Formula  Case  Theory  Remark  ΔE of the final state (reference: passivated site alone at q = 0 and free NH3) [eV]
SiO2 on Si(001)  Si dangling bond (backed by three Si, a model of the Pb1 centre) near the interface, 0.6 Å into the Si from interface 2, total charge 0, reaction: Si-H + NH3 → Si-NH2 + H2  RPBE  one path at one site in one model; an end point may not be fully relaxed; not checked against measurements  0.96
silicon dangling bond with three oxygen back bonds near the interface between SiO2 and the polar surfaces of 4H-SiC  4.6 Å into the amorphous SiO2 from interface 1, the Si face, (0001), of 4H-SiC against SiO2, total charge 0, reaction: Si-H + NH3 → Si-NH2 + H2  HISS  one path at one site in one model; an end point may not be fully relaxed; not checked against measurements  -0.32
a Si dangling bond (backed by two N and one O) near the interface of Si4O5N2 on Si(001)  1.9 Å into the amorphous Si4O5N2 from interface 1, total charge 0, reaction: Si-H + NH3 → Si-NH2 + H2  HISS  one path at one site in one model; an end point may not be fully relaxed; not checked against measurements  -0.22